Computed values

Crystal, Symmetry, Case, Theory, Result
TaW₇, "Im-3m, No. 229", "(100)-oriented surface, terminated by half a layer of W over TaW₃", r2SCAN, outer atoms move out from slab middle (W) -0.26 Å
YbCu, Pnma, "(100) surface, ending in Yb over Cu", r2SCAN, outer atoms move out from slab middle (Yb) -0.13 Å
HgP2, P63/mmc, "(0001) surface, ending in half a plane of Hg over P", r2SCAN+rVV10, outer atoms move out from slab middle (Hg) -0.05 Å
Sc₂Ir₅SiB₂, "P4/mbm, No. 127", "(311)-oriented surface, terminated by half a layer of Ir over B", r2SCAN, outer atoms move out from slab middle (Ir) -0.41 Å
Ba₃Al₂Ge₂, "Immm, No. 71", "(011)-oriented surface, terminated by half a layer of Ba over Ba and Ge", r2SCAN, outer atoms move out from slab middle (Ba) -0.20 Å
Ruddlesden-Popper Ba₂SnO₄, "I4/mmm, No. 139", "(110)-oriented surface, terminated by half a layer of O over Ba₂SnO₂", r2SCAN, outer atoms move out from slab middle (O) -0.33 Å
ordered W₀.₂₅Mo₀.₇₅, "Fm-3m, No. 225", "(100)-oriented surface, terminated by half a layer of Mo over WMo", r2SCAN, outer atoms move out from slab middle (Mo) -0.22 Å
WO₃, "Pbcm, No. 57", "(100)-oriented surface, terminated by half a layer of O over W", r2SCAN, outer atoms move out from slab middle (O) 0.13 Å
Bi₃PtO₇, "C222₁, No. 20", "(110)-oriented surface, terminated by 2 Bi over 2 O", r2SCAN, outer atoms move out from slab middle (Bi) -0.23 Å
o-Fe₃B, -, "(110)-oriented surface, terminated by FeB over 2 Fe", r2SCAN, outer atoms move out from slab middle (B) -0.11 Å; outer atoms move out from slab middle (Fe) -0.02 Å
Ru₂Pt₃, "R-3m, No. 166", "(01-12)-oriented surface, terminated by Ru over Pt", r2SCAN, outer atoms move out from slab middle (Ru) -0.24 Å
Mg2InGa2, P4/mbm, "(210) surface, ending in half a plane of In over Ga", r2SCAN, outer atoms move out from slab middle (In) -0.36 Å
C₁₀H₈CdCl₂N₂, "Pban, No. 50", "(021)-oriented surface, terminated by half a layer of H over 2 C", r2SCAN+rVV10, outer atoms move out from slab middle (H) -0.30 Å
Sr₄SnO₆, "R-3c, No. 167", "(11-20)-oriented surface, terminated by 2 Sr over 2 O", r2SCAN, outer atoms move out from slab middle (Sr) -0.24 Å
LaPtSn3, Cmmm, "(131) surface, ending in PtSn3 over 2 La", r2SCAN, outer atoms move out from slab middle (Pt) -0.65 Å
CaRuO4, Pbcn, "(001) surface, ending in O over O and CaRu", r2SCAN, outer atoms move out from slab middle (O) -0.06 Å
TiV₂O₇, "Pa-3, No. 205", "(100)-oriented surface, terminated by O over V", r2SCAN, outer atoms move out from slab middle (O) -0.18 Å
chalcopyrite MgSnAs₂, -, "(110)-oriented surface, terminated by MgSnAs₂ over MgSnAs₂", r2SCAN+rVV10, outer atoms move out from slab middle (Mg) -0.41 Å; outer atoms move out from slab middle (Sn) -0.45 Å
TiIrP, "Pnma, No. 62", "(001)-oriented surface, terminated by Ir over P", r2SCAN, outer atoms move out from slab middle (Ir) -0.22 Å
BaCe₂ZnS₅, "I4/mcm, No. 140", "(101)-oriented surface, terminated by half a layer of S over S and Ce", r2SCAN, outer atoms move out from slab middle (S) 0.01 Å
TlSe-type TlS, -, "(100)-oriented surface, terminated by S over 2 Tl", r2SCAN+rVV10, outer atoms move out from slab middle (S) -0.05 Å
BaPdAuIn₂, "P4/nmm, No. 129", "(101)-oriented surface, terminated by Ba over PdIn", r2SCAN, outer atoms move out from slab middle (Ba) -0.28 Å
ScRh₂Ge, "I4/mmm, No. 139", "(101)-oriented surface, terminated by half a layer of Ge over Rh", r2SCAN, outer atoms move out from slab middle (Ge) -0.21 Å
Sc₆NiTe₂, "P-62m, No. 189", "(10-10)-oriented surface, terminated by Sc over Te", r2SCAN, outer atoms move out from slab middle (Sc) -0.31 Å
Cs₂NaC₆N₉, "P6₃/m, No. 176", "(11-20)-oriented surface, terminated by N over N, 4 C (out of C₄N₄), 4 N (out of C₄N₄) and N", r2SCAN, outer atoms move out from slab middle (N) 0.35 Å
Cs₂RbCo(CN)₆, "P2₁/c, No. 14", "(001)-oriented surface, terminated by half a layer of Cs₂N₂ over C", r2SCAN, outer atoms move out from slab middle (N) 0.01 Å; outer atoms move out from slab middle (Cs) -0.33 Å
La₄C₂Br₅, "Immm, No. 71", "(011)-oriented surface, terminated by half a layer of Br over Br and La", r2SCAN+rVV10, outer atoms move out from slab middle (Br) -0.09 Å
Ba₅Ti₂N₆, "P-1, No. 2", "(100)-oriented surface, terminated by Ba over Ba", r2SCAN, outer atoms move out from slab middle (Ba) -0.24 Å
La₃Ag₄Si₄, "Immm, No. 71", "(010)-oriented surface, terminated by La₃Ag₄Si₄ over La₃Ag₄Si₄", r2SCAN, outer atoms move out from slab middle (Ag) -0.08 Å
Y2NiMnO6, P21/c, "(010) surface, ending in O over O and Y", r2SCAN+U, outer atoms move out from slab middle (O) -0.22 Å
CuAl₅S₈, "F-43m, No. 216", "(110)-oriented surface, terminated by S (out of AlS₂) over AlS (out of AlS₂) and CuAl₃S₄", r2SCAN, outer atoms move out from slab middle (S) 0.03 Å
Ta5S8, P63/mmc, "(0001) surface, ending in half a plane of Ta over 4 S", r2SCAN, outer atoms move out from slab middle (Ta) -0.21 Å